Simulation summary

## ScGa2AlO6 in C2/c
DFT (r2SCAN) results
m_e*: 0.39 m0

## RbAgHgTe2 in C2/m, (100) surface, 13.7 Å film
mBEEF results
calculated minimum vertical band gap: 0.566 eV

## L10 VRh, (101) surface plane, film 8.7 angstroms in thickness
DFT (r2SCAN) results
nearest-neighbor distance averaged over all atoms: 2.542 Å
slab thickness between the outermost nuclei: 6.379 Å
minimum atomic pair distance r_min: 2.521 Å

## Na2LiPSe4 in I-4, (100) surface, 7.1 Å film
r2SCAN+D3(BJ) results
calculated energy band gap: 2.3 eV

## AuCu4 in Immm, neutral vacancy on the Cu sublattice (V_Cu) (next to 4 Au and 8 Cu), periodic cell with 35 atoms
BEEF-vdW results
DOS near E_F (about ±0.4 eV): 0.290 states/eV per atom

## LaScPt2Ge2 in P-3m1, (10-10) surface plane, film 3.8 angstroms in thickness
DFT (r2SCAN) results
DOS near E_F (about ±0.2 eV): 1.097 states/eV per atom

## MgV2P2O10 in C2/m
vdW-DF-cx results
maximum spin magnetic moment on a single atom: 0.980 μB

## YZrN2 in R-3m, (10-10) surface plane, film 9.5 angstroms in thickness
hybrid DFT (HSE06) results
work function Φ: 3.8 eV